Calculated properties

Q: What does RPBE give for diffusion of the pair of substitutional Si and a vacancy on Ni sites along the Σ5 (310)[001] symmetric tilt grain boundary in CsCl-type NiAl (remark: not checked against measurements; the defect's lowest form includes an antisite, and might come apart)?
A: The segregation energy of the defect from the NiAl lattice interior (negative = trapped at the boundary) is -1.43 eV.